At the r²SCAN level, CuPt3Co3 (space group No. 8) shows a net spin moment of 0.99 μB/atom.
According to GGA-PBEsol, Co3FeSc2 (space group No. 166) (under biaxial strain of -0.8% in the (0001) plane) has a net spin moment of 0.46 μB/atom.